With r2SCAN, we obtain for ThGa2 [I41/amd] a minimum over directions of the r2SCAN phonon-limited resistivity ρ at room temperature of 31.61 uOhm cm, a r2SCAN electrical resistivity anisotropy ratio (max/min) of 1.07, a r2SCAN electron-phonon resistivity at 77 K in the Ziman approximation of 6.18 uOhm cm, a temperature coefficient of resistivity (TCR) due to electron-phonon scattering at room temperature, calculated with r2SCAN of 0.35 % per K, a Drude mean free time of electrons at room temperature from the r2SCAN functional of 51.6 fs and an intraband plasma energy at the r2SCAN level of 1.71 eV.
With r2SCAN, we obtain for ScRuSi [P-62m] a minimum over directions of the r2SCAN phonon-limited resistivity ρ at room temperature of 35.02 uOhm cm, a r2SCAN electrical resistivity anisotropy ratio (max/min) of 11.23, a r2SCAN electron-phonon resistivity at 77 K in the Ziman approximation of 8.90 uOhm cm, a phonon-limited TCR at room temperature of 0.40 % per K, a Drude mean free time of electrons at room temperature from the r2SCAN functional of 9.2 fs and an intraband plasma energy at the r2SCAN level of 2.44 eV.
With r2SCAN, we obtain for CPTi₂ [P6₃/mmc] a minimum over directions of the r2SCAN phonon-limited resistivity ρ at room temperature of 26.63 uOhm cm.
Calculations on H₂Li₂Pd [I4/mmm] with r2SCAN yield a minimum over directions of the r2SCAN phonon-limited resistivity ρ at room temperature of 7.42 uOhm cm, a r2SCAN electrical resistivity anisotropy ratio (max/min) of 18.30, a r2SCAN electron-phonon resistivity at 77 K in the Ziman approximation of 0.79 uOhm cm, a temperature coefficient of resistivity (TCR) due to electron-phonon scattering at room temperature, calculated with r2SCAN of 0.559 % per K, a Drude mean free time of electrons at room temperature from the r2SCAN functional of 42.7 fs and an intraband plasma energy at the r2SCAN level of 3.25 eV.
Calculations on Ca₄Cu₃IrN₄ [Cmmm] with r2SCAN yield a minimum over directions of the r2SCAN phonon-limited resistivity ρ at room temperature of 2.55 uOhm cm, a r2SCAN electrical resistivity anisotropy ratio (max/min) of 402.16, a r2SCAN electron-phonon resistivity at 77 K in the Ziman approximation of 0.59 uOhm cm, a temperature coefficient of resistivity (TCR) due to electron-phonon scattering at room temperature, calculated with r2SCAN of 0.519 % per K, a Drude mean free time of electrons at room temperature from the r2SCAN functional of 68.7 fs and an intraband plasma energy at the r2SCAN level of 3.07 eV.
Calculations on P₂RbRh₂ [I4/mmm] with r2SCAN yield a minimum over directions of the r2SCAN phonon-limited resistivity ρ at room temperature of 13.85 uOhm cm, a r2SCAN electrical resistivity anisotropy ratio (max/min) of 20.75, a r2SCAN electron-phonon resistivity at 77 K in the Ziman approximation of 2.43 uOhm cm, a temperature coefficient of resistivity (TCR) due to electron-phonon scattering at room temperature, calculated with r2SCAN of 0.39 % per K, a Drude mean free time of electrons at room temperature from the r2SCAN functional of 20.4 fs and an intraband plasma energy at the r2SCAN level of 3.44 eV.
With r2SCAN, we obtain for Al₄Ni₅Sn [P4/mmm] a minimum over directions of the r2SCAN phonon-limited resistivity ρ at room temperature of 9.13 uOhm cm, a r2SCAN electrical resistivity anisotropy ratio (max/min) of 1.56, a r2SCAN electron-phonon resistivity at 77 K in the Ziman approximation of 1.66 uOhm cm, a temperature coefficient of resistivity (TCR) due to electron-phonon scattering at room temperature, calculated with r2SCAN of 0.364 % per K, a Drude mean free time of electrons at room temperature from the r2SCAN functional of 12.4 fs and an intraband plasma energy at the r2SCAN level of 6.16 eV.
With r2SCAN, we obtain for rock-salt GeTh a minimum over directions of the r2SCAN phonon-limited resistivity ρ at room temperature of 37.26 uOhm cm, a r2SCAN electrical resistivity anisotropy ratio (max/min) of 1, a r2SCAN electron-phonon resistivity at 77 K in the Ziman approximation of 6.05 uOhm cm, a temperature coefficient of resistivity (TCR) due to electron-phonon scattering at room temperature, calculated with r2SCAN of 0.36 % per K, a Drude relaxation time at room temperature of 55.7 fs and an intraband plasma energy at the r2SCAN level of 1.54 eV.
With r2SCAN, we obtain for LaIn2Sn [P4/mmm] a minimum over directions of the r2SCAN phonon-limited resistivity ρ at room temperature of 15.61 uOhm cm, a r2SCAN electrical resistivity anisotropy ratio (max/min) of 1.13, a r2SCAN electron-phonon resistivity at 77 K in the Ziman approximation of 3.66 uOhm cm, a temperature coefficient of resistivity (TCR) due to electron-phonon scattering at room temperature, calculated with r2SCAN of 0.34 % per K, a Drude mean free time of electrons at room temperature from the r2SCAN functional of 7.1 fs and an intraband plasma energy at the r2SCAN level of 6.40 eV.
With r2SCAN, we obtain for AlCl₃Sc₃ [Pm3̄m] a minimum over directions of the r2SCAN phonon-limited resistivity ρ at room temperature of 28.50 uOhm cm, a r2SCAN electrical resistivity anisotropy ratio (max/min) of 1, a r2SCAN electron-phonon resistivity at 77 K in the Ziman approximation of 3.33 uOhm cm, a temperature coefficient of resistivity (TCR) due to electron-phonon scattering at room temperature, calculated with r2SCAN of 0.38 % per K, a Drude mean free time of electrons at room temperature from the r2SCAN functional of 21.9 fs and an intraband plasma energy at the r2SCAN level of 2.80 eV.
With r2SCAN, we obtain for B₆NaNbW [R3m] a minimum over directions of the r2SCAN phonon-limited resistivity ρ at room temperature of 14.04 uOhm cm, a r2SCAN electrical resistivity anisotropy ratio (max/min) of 1.22, a r2SCAN electron-phonon resistivity at 77 K in the Ziman approximation of 1.27 uOhm cm, a temperature coefficient of resistivity (TCR) due to electron-phonon scattering at room temperature, calculated with r2SCAN of 0.488 % per K, a Drude mean free time of electrons at room temperature from the r2SCAN functional of 33.1 fs and an intraband plasma energy at the r2SCAN level of 3.04 eV.
Calculations on fluorite-type Al₂Cu [Fm3̄m] with r2SCAN yield a minimum over directions of the r2SCAN phonon-limited resistivity ρ at room temperature of 4.02 uOhm cm, a r2SCAN electrical resistivity anisotropy ratio (max/min) of 1, a r2SCAN electron-phonon resistivity at 77 K in the Ziman approximation of 0.36 uOhm cm, a temperature coefficient of resistivity (TCR) due to electron-phonon scattering at room temperature, calculated with r2SCAN of 0.405 % per K, a Drude mean free time of electrons at room temperature from the r2SCAN functional of 18.2 fs and an intraband plasma energy at the r2SCAN level of 8.17 eV.
With r2SCAN, we obtain for Li₂NiSn₂ [I4₁/amd] a minimum over directions of the r2SCAN phonon-limited resistivity ρ at room temperature of 11.25 uOhm cm, a r2SCAN electrical resistivity anisotropy ratio (max/min) of 1.55, a r2SCAN electron-phonon resistivity at 77 K in the Ziman approximation of 2.12 uOhm cm, a temperature coefficient of resistivity (TCR) due to electron-phonon scattering at room temperature, calculated with r2SCAN of 0.366 % per K, a Drude mean free time of electrons at room temperature from the r2SCAN functional of 12.8 fs and an intraband plasma energy at the r2SCAN level of 5.48 eV.
With r2SCAN, we obtain for MgNi₂Si₂ [I4/mmm] a minimum over directions of the r2SCAN phonon-limited resistivity ρ at room temperature of 14.36 uOhm cm, a r2SCAN electrical resistivity anisotropy ratio (max/min) of 1.08, an electron-phonon resistivity at 77 K in the Ziman approximation of 2.24 uOhm cm, a temperature coefficient of resistivity (TCR) due to electron-phonon scattering at room temperature, calculated with r2SCAN of 0.379 % per K, a Drude mean free time of electrons at room temperature from the r2SCAN functional of 10.7 fs and an intraband plasma energy at the r2SCAN level of 5.50 eV.
Calculations on Th4Si3As [Pm-3m] with r2SCAN yield a minimum over directions of the r2SCAN phonon-limited resistivity ρ at room temperature of 31.29 uOhm cm, a r2SCAN electrical resistivity anisotropy ratio (max/min) of 1, a r2SCAN electron-phonon resistivity at 77 K in the Ziman approximation of 4.27 uOhm cm, a temperature coefficient of resistivity (TCR) due to electron-phonon scattering at room temperature, calculated with r2SCAN of 0.38 % per K, a Drude mean free time of electrons at room temperature from the r2SCAN functional of 17.9 fs and an intraband plasma energy at the r2SCAN level of 2.96 eV.
Calculations on half-Heusler MgPdSb with r2SCAN yield a minimum over directions of the r2SCAN phonon-limited resistivity ρ at room temperature of 10.36 uOhm cm, a r2SCAN electrical resistivity anisotropy ratio (max/min) of 1, a r2SCAN electron-phonon resistivity at 77 K in the Ziman approximation of 1.82 uOhm cm, a temperature coefficient of resistivity (TCR) due to electron-phonon scattering at room temperature, calculated with r2SCAN of 0.355 % per K, a Drude mean free time of electrons at room temperature from the r2SCAN functional of 12.0 fs and an intraband plasma energy at the r2SCAN level of 6.28 eV.